formula, system, method, remark, "log10(net TOF / s⁻¹) at 150 °C, without competing reactions", "log10(net TOF / s⁻¹) at 250 °C, without competing reactions", "log10(net TOF / s⁻¹) at 350 °C, without competing reactions"
a-SiO2 (4.1 OH/nm²), "reaction [C4H9O3P]H* + Hf(OtBu)4 → [C4H9O3P]Hf(OtBu)3* + tBuOH (Hf(OtBu)4 = tetrakis(tert-butoxo)hafnium) at a full inhibitor layer of butylphosphonic acid (bound by BuPO3H2 + OH* → PC4H10O3* + H2O; 3.4 per nm²), less one molecule per cell,, 1.45 nm² cell, gas at 10 Pa", transition-state theory on r2SCAN+rVV10, not checked against measurements; a chelated product may be lower; an upper limit; one patch of a glass that a learned potential made; the slab has a lower form; with estimated vibrations, 4.1, 4.0, 4.0